Simulation summary

[CCSD(T)//ωB97X-D3(BJ)] the gas-phase dissociation BEtCl → BCl + C2H5 (remark: not checked against measurements): ΔE_diss(0 K) = 2.48 eV
[r²SCAN ΔSCF] low-density a-InGaZnO4 (ρ = 5.53 g/cm³), O atom (neighbours Ga at 1.84 Å (which has 3 O), Zn at 1.95 Å (4 O), In at 2.16 Å (6 O); 3.06 Å from the defect) at an O vacancy (charge 0; the missing O was bonded to 1 In, 2 Ga and 1 Zn; nearest metals Ga at 1.7 Å, Zn at 1.8 Å, In at 2.4 Å, Ga at 2.5 Å and Ga at 3.4 Å) (remark: not checked against measurements; a learned potential made the glass): O 1s chemical shift in binding energy, referenced to the average of all O sites in the defect-free film = -1.03 eV